First-principles data

| Crystal | Theory | Remark | Result |
|---|---|---|---|
| a single Rh adatom at a B step (with a triangular microfacet) of Cu(111) | RPBE | the same calculation in r2SCAN+rVV10 missed its lab check on barriers; the adatom is metastable, as it's lower once it enters or rearranges the surface | upper-terrace surface diffusion activation energy, hop mechanism 0.062 eV; hop barrier for an adatom attached at the step's foot, moving along the step 0.379 eV; step-down diffusion barrier via the hopping mechanism, relative to the upper-edge site 0.821 eV; ΔEES for the hopping mechanism, ETS(descent) − ETS(terrace) 0.684 eV; energy barrier for an adatom at the upper step edge to descend by exchange with a step-edge atom 0.015 eV; ESB for descent by exchange (descent transition state relative to terrace transition state) -0.121 eV |
| a single Mo adatom at a B step (with a triangular microfacet) of Ru(0001) | r2SCAN+rVV10 | this method missed its lab check on barriers; the slab's magnetism may be an artefact | upper-terrace surface diffusion activation energy, hop mechanism 0.594 eV; hop barrier for an adatom attached at the step's foot, moving along the step 0.740 eV; step-down diffusion barrier via the hopping mechanism, relative to the upper-edge site 0.894 eV; ΔEES for the hopping mechanism, ETS(descent) − ETS(terrace) 0.562 eV; energy barrier for an adatom at the upper step edge to descend by exchange with a step-edge atom 0.489 eV; ESB for descent by exchange (descent transition state relative to terrace transition state) 0.157 eV |
| Mo adatom at a close-packed step on Mo(110) with Ag at alternate step-edge sites | r2SCAN+rVV10 | this method missed its lab check on barriers; the adatom is metastable, as it's lower once it enters or rearranges the surface; the slab's magnetism may be an artefact; the added element's arrangement is assumed | upper-terrace surface diffusion activation energy, hop mechanism 0.666 eV; hop barrier for an adatom attached at the step's foot, moving along the step 0.825 eV; step-down diffusion barrier via the hopping mechanism, relative to the upper-edge site 1.964 eV; ΔEES for the hopping mechanism, ETS(descent) − ETS(terrace) 1.835 eV; energy barrier for an adatom at the upper step edge to descend by exchange with a step-edge atom 0.421 eV; ESB for descent by exchange (descent transition state relative to terrace transition state) 0.292 eV |
| Ir/Ir(111), single adatom at an A-type step with alternating Ir and In edge atoms | r2SCAN+rVV10 | this method missed its lab check on barriers; the adatom is metastable, as it's lower once it enters or rearranges the surface; the added element's arrangement is assumed | upper-terrace surface diffusion activation energy, hop mechanism 0.407 eV; hop barrier for an adatom attached at the step's foot, moving along the step 1.242 eV; step-down diffusion barrier via the hopping mechanism, relative to the upper-edge site 1.049 eV; ΔEES for the hopping mechanism, ETS(descent) − ETS(terrace) 0.538 eV; energy barrier for an adatom at the upper step edge to descend by exchange with a step-edge atom 0.105 eV; ESB for descent by exchange (descent transition state relative to terrace transition state) -0.406 eV |
| single Ru atom adsorbed at the B step edge (triangular microfacet) of Rh(111) | r2SCAN+rVV10 | this method missed its lab check on barriers; the adatom is metastable, as it's lower once it enters or rearranges the surface; functionals disagree on its spin; the slab's magnetism may be an artefact | upper-terrace surface diffusion activation energy, hop mechanism 0.191 eV; hop barrier for an adatom attached at the step's foot, moving along the step 0.686 eV; ΔEES for the hopping mechanism, ETS(descent) − ETS(terrace) 0.551 eV |
| a single Co adatom at a B step (with a triangular microfacet) of Pt(111) | GGA-PBEsol | the same calculation in r2SCAN+rVV10 missed its lab check on barriers | upper-terrace surface diffusion activation energy, hop mechanism 0.254 eV; hop barrier for an adatom attached at the step's foot, moving along the step 0.278 eV; step-down diffusion barrier via the hopping mechanism, relative to the upper-edge site 0.516 eV; ΔEES for the hopping mechanism, ETS(descent) − ETS(terrace) 0.227 eV; energy barrier for an adatom at the upper step edge to descend by exchange with a step-edge atom 0.524 eV; ESB for descent by exchange (descent transition state relative to terrace transition state) 0.235 eV |
| single W atom adsorbed at the B step edge (triangular microfacet) of Au(111) | r2SCAN+rVV10 | this method missed its lab check on barriers; it may sink or react before it hops | upper-terrace surface diffusion activation energy, hop mechanism 0.132 eV |